DFT results

optB86b-vdW gives CaCu5 [F-43m] an electronic density of states near the Fermi level (within about 0.2 eV) of 0.500 states/eV per atom.

MGGAC predicts that InAl2PBi2 [P3m1] (lattice parameters set to InAl2PSb2 values) has an electronic density of states near the Fermi level (within about 0.2 eV) of 0.036 states/eV per atom.

vdW-DF2 gives MgCuAl [Imma] (pressure: 10 GPa) an electronic density of states near the Fermi level (within about 0.2 eV) of 0.227 states/eV per atom.

r2SCAN meta-GGA predicts that Zr6CuSi2 [P-62m] has an electronic density of states near the Fermi level (within about 0.2 eV) of 0.995 states/eV per atom.